Computed values

crystal; case; theory; shortest bond length between an F atom of the adsorbate and an Mo atom of the surface [Å]
F* on clean Mo(110); coverage of 0.89 × 10¹⁴ cm⁻²; rev-vdW-DF2; 2.14